{"formula": "gas-phase dissociative ionization e⁻ + WO2(OMe)2 → WO2(OMe)⁺ + OCH3 + 2 e⁻", "xc": "r²SCAN-D4//ωB97X-D3(BJ)", "remark": "not checked against measurements", "thermochemical threshold energy at 0 K [eV]": 13.18}
{"formula": "tricarbonyl(1,3-cyclohexadiene)ruthenium adsorbed on amorphous SiO2 with 2.1 OSiMe3 and 2.1 OH per nm²", "case": "not dissociated, surface concentration 0.69E14 cm-2", "xc": "rev-vdW-DF2//r²SCAN+rVV10", "remark": "not checked against measurements; one small patch, and a learned potential made the glass; the surface is metastable, as it has a lower form", "adsorption energy (negative if bound) [eV]": -0.70}
{"formula": "CH4 molecule adsorbed on an amorphous Si2N2O surface bearing 1.7 NH2, 3.4 OH and 3.4 NH per square nanometer", "case": "not dissociated, surface concentration 0.85E14 cm-2", "xc": "r²SCAN+rVV10", "remark": "one small patch, and a learned potential made the glass; the surface is metastable, as it has a lower form", "shortest nonbonded distance from adsorbate C to surface H [Å]": 2.61, "largest change in C-H bond length on adsorption [Å]": 0.003}
{"formula": "wurtzite GaN containing 8.33 at.% indium relative to total cations", "case": "(0001) layer biaxially strained by +1%, one Ga44In4N48 quasirandom cell, no configurational averaging", "xc": "LDA", "remark": "the same calculation in r2SCAN+rVV10 missed its lab check", "optical permittivity perpendicular to c": 5.94, "optical permittivity along c": 6.04}
{"formula": "H-passivated Ge(100)-2×1 surface made up of H–Ge–Ge–H dimers", "case": "band of the Ge-H stretch of GeH bonded to three Ge (2 modes per cell) at the reacting site after the step Ge-H* + MoO2Cl2 → Ge-MoO2Cl* + HCl, A_cell = 1.3 nm²", "xc": "r²SCAN+rVV10", "remark": "the product may have lower forms", "harmonic wavenumber of the band's lowest mode [cm-1]": 2077, "harmonic wavenumber of the band's highest mode [cm-1]": 2093}
{"formula": "GaAs(001)-β2(2×4), clean", "case": "reaction H2(g) → H* + H* (dissociative adsorption) at the two atoms of one dimer (bare As and bare As), for a top dimer in a 2.55 nm² periodic cell", "xc": "rev-vdW-DF2//r²SCAN+rVV10", "remark": "not checked against measurements", "adsorption energy before reaction (negative if bound) [eV]": -0.06, "reaction energy (from the separated reactants to the product) [eV]": 1.03}
{"formula": "bare W(110)", "case": "HfCl4 adsorbed on a full inhibitor layer of acetylacetone (enol) (bound by Hacac → C5H7O2* + ½ H2; 2.7 per nm²), less one molecule per cell,, 1.48 nm² cell", "xc": "transition-state theory on rev-vdW-DF2//r²SCAN+rVV10", "remark": "not checked against measurements; with estimated vibrations", "Arrhenius activation energy of molecular desorption (250 °C) [eV]": 2.51, "log10 of the rate constant of molecular desorption in s⁻¹ (150 °C)": -11.6, "log10 of the rate constant of molecular desorption in s⁻¹ (250 °C)": -5.9, "log10 of the rate constant of molecular desorption in s⁻¹ (350 °C)": -2.0}
{"formula": "the aqueous half-reaction [MoO(H2O)5]²⁺ + H⁺ + e⁻ ⇌ [Mo(OH)(H2O)5]²⁺", "xc": "PBE0-D3(BJ)/SMD//B3LYP-D4 with no outer waters", "remark": "the same calculation in ωB97M-V/SMD missed its lab check; the method's mean absolute error on like measurements is 0.38 V", "standard reduction potential vs SHE [V]": 0.11}
{"formula": "a shorted capacitor of tetragonal (P4mm) BaTiO3 (001) between Ag(001) electrodes", "case": "16 cation planes thick, ending in TiO2 below and BaO above, fcc Ag strained to fit the film, abrupt single-domain model, polarized toward the top interface, at the interface that the polarization points away from", "xc": "r²SCAN+rVV10", "remark": "not checked against measurements", "areal density of contacts from the film's O to the electrode's Ag [per nm²]": 12.7, "shortest length of contacts from the film's O to the electrode's Ag [Å]": 2.33, "mean length of contacts from the film's O to the electrode's Ag [Å]": 2.33, "areal density of contacts from the film's Ti to the electrode's Ag [per nm²]": 25.4, "shortest length of contacts from the film's Ti to the electrode's Ag [Å]": 3.19, "mean length of contacts from the film's Ti to the electrode's Ag [Å]": 3.19}
{"formula": "thermal ALD of Mo on Mo(110) from MoOCl4, then CH3CH(CH3)OH", "case": "doses: 10 Pa for 2 s then 100 Pa for 10 s, with 5 s purges", "xc": "a mean-field microkinetic model on r²SCAN+rVV10//rev-vdW-DF2 (worse than guessing on published processes)", "remark": "this model missed its lab check; saturation is unsure, as dense layers rebuild the surface; no growth of Mo, with solid MoO2 favoured; that may be false, as this functional puts deposition too far uphill", "net Mo growth per cycle (100 °C) [atoms/nm²]": 0.00, "net Mo growth per cycle (200 °C) [atoms/nm²]": 0.00, "net Mo growth per cycle (300 °C) [atoms/nm²]": 0.00, "net Mo growth per cycle (400 °C) [atoms/nm²]": 0.00}
{"formula": "a regular Hf-O bond near the interface of amorphous HfO2 on amorphous In2O3", "case": "1.5 Å into the amorphous HfO2 from interface 2, total charge 0, reaction: Hf-O + H2O → Hf-OH + H-O", "xc": "HSE06", "remark": "one path at one site in one model; the bonds that change differ from those named; not checked against measurements", "energy of the initial state relative to the neutral site alone and H2O in the gas [eV]": 0.08, "energy of the transition state relative to the neutral site alone and H2O in the gas [eV]": 0.94, "energy of the final state relative to the neutral site alone and H2O in the gas [eV]": 0.64}
{"formula": "gaseous PFCl", "case": "name: chlorofluorophosphorus", "xc": "binary-encounter-Bethe (BEB) theory on Hartree-Fock orbitals with an ωB97M-V threshold", "remark": "not checked against measurements", "total electron-impact ionization cross section at 70 eV [Å²]": 6.91, "total electron-impact ionization cross section at 100 eV [Å²]": 6.78, "total electron-impact ionization cross section at 200 eV [Å²]": 5.46, "total electron-impact ionization cross section at 500 eV [Å²]": 3.25, "total electron-impact ionization cross section at 1000 eV [Å²]": 1.98}
{"formula": "gas-phase DEA reaction AlCl2(NH2) + e⁻ → AlCl(NH2)⁻ + Cl", "xc": "ωB97M-V//ωB97X-D3(BJ)", "remark": "not checked against measurements", "thermochemical threshold energy at 0 K [eV]": 3.39}
{"formula": "Cu", "sg": "Fm-3m", "case": "O-S pair (interstitial O and S on Cu's site), 108-site supercell", "xc": "r2SCAN", "remark": "not checked against measurements", "binding energy (of the most stable configuration found, positive if they attract) [eV]": 0.249}
{"formula": "PbPt2O4", "sg": "P-1, no. 2", "case": "r2SCAN-optimized geometry with lattice parameters a < b < c", "xc": "LAK", "product ρλ of resistivity and mean free path (constant mean free path, from the conductivity's mean over directions) [×10⁻¹⁶ Ω m²]": 28.6}
{"formula": "ScAl7N8", "sg": "Cm, no. 8", "case": "As at an interstitial site (As(i)), ordered phase of the alloy", "xc": "DD-RSH-CAM", "remark": "a lower state may be missing; this method missed its lab check", "transition level above valence band (+3/+1) [eV]": 2.60, "transition level below conduction band (+3/+1) [eV]": 3.41, "transition level above valence band (+1/0) [eV]": 2.73, "transition level below conduction band (+1/0) [eV]": 3.28, "transition level above valence band (0/-1) [eV]": 4.09, "transition level below conduction band (0/-1) [eV]": 1.92}
{"formula": "TiB2", "sg": "P6/mmm, no. 191", "case": "shear displacement by [0001] across the (11-20) plane, glide plane in the 1.51 Å interlayer gap", "xc": "LDA on r²SCAN geometries", "remark": "not checked against measurements", "unstable stacking fault energy (also relaxed sideways) [mJ/m²]": 4848}
{"formula": "H–Si(111) (one Si–H bond per surface Si)", "case": "band of the Si-H stretch of SiH bonded to three Si (3 modes per cell) at the reacting site after the step Si-H* + MoO2Cl2 → Si-MoO2Cl* + HCl, A_cell = 1.2 nm²", "xc": "PBEsol", "remark": "not checked against measurements; the product may have lower forms; rough, from few k-points", "infrared intensity (per cell, summed over both in-plane directions) [km/mol]": 1.6}
{"formula": "Ti(OH) + O channel of gas-phase TiO(OH) dissociation", "xc": "B2GP-PLYP-D3(BJ)//ωB97X-D3(BJ)", "remark": "not checked against measurements; a ground state's spin is unsure", "bond dissociation energy at 0 K [eV]": 7.06}
{"formula": "gaseous Al(CF3)2⁺", "case": "singlet, rearranged, cation of: bis(trifluoromethyl)aluminium", "xc": "ωB97X-D3(BJ)", "zero-point energy [eV]": 0.725}
{"formula": "gas-phase dissociative electron attachment e⁻ + SnH3(iPr) → SnH3⁻ + iPr", "xc": "ωB97M-V//ωB97X-D3(BJ)", "remark": "not checked against measurements", "thermochemical threshold energy at 0 K [eV]": 0.70}
{"formula": "gaseous (tert-butylimido)tris(dimethylamido)tantalum (Ta(NtBu)(NMe2)3)", "case": "Ta atom (bonded to 4 N), single molecule in vacuum", "xc": "PBEsol ΔSCF on r²SCAN+rVV10 geometries", "remark": "its lab check passed, but lacked some of these elements; less sure for a transition metal in a compound", "core-level Ta 4f7/2 binding-energy shift (relative to Ta bonded to 5 Cl in gaseous TaCl5) [eV]": -4.64}
{"formula": "beta-Si3N4", "sg": "P6_3/m, no. 176", "case": "C–C defect pair (C(Si)–C(Si)), charge -1, spin 1/2, about C1 symmetry, nucleus: Si with 4 N at 1.72 to 1.76 Å, 2.77 Å from the atom with the most spin", "xc": "PBEsol on HSE06 geometries", "remark": "this charge is never the stable one; the isotropic part lacks core polarization", "isotropic ²⁹Si hyperfine coupling a [MHz]": -54.3, "axial ²⁹Si hyperfine coupling b (A∥ = a + 2b) [MHz]": -3.12}
{"formula": "reaction Ta((CH3)3CN)(N(CH3)2)(NH)* → Ta((CH3)3CN)(NH)* + N(CH3)2* on N-terminated ε-TaN(10-11)", "xc": "r²SCAN+rVV10//rev-vdW-DF2", "remark": "the same calculation in rev-vdW-DF2 missed its lab check; the saddle has no imaginary mode on a rigid slab; the barrier may be too low, as DFT didn't follow the whole path", "activation barrier from the adsorbed reactant [eV]": 1.21}